Calculated properties

the protonolysis reaction PtF6 + HN(CH3)2 → Pt(N(CH3)2)F5 + HF in the gas phase was studied in transition-state theory with Eckart tunneling on r2SCAN-D4//ωB97X-D3(BJ) (remark: the same calculation in ωB97M-V missed its lab check on rates; in ωB97M-V at 300 °C it's limited by collisions, so only an upper bound; needs a change of spin, so may be far slower; overstated, as the saddle lies below the reactants; strong spin-orbit coupling is left out), where its log10 of the rate constant in cm³ molecule⁻¹ s⁻¹ (100 °C, triplet path, high-pressure limit) equals -9.5, its log10 of the rate constant in cm³ molecule⁻¹ s⁻¹ (200 °C, triplet path, high-pressure limit) equals -9.4, its log10 of the rate constant in cm³ molecule⁻¹ s⁻¹ (300 °C, triplet path, high-pressure limit) equals -9.4 and its log10 of the rate constant in cm³ molecule⁻¹ s⁻¹ (400 °C, triplet path, high-pressure limit) equals -9.3.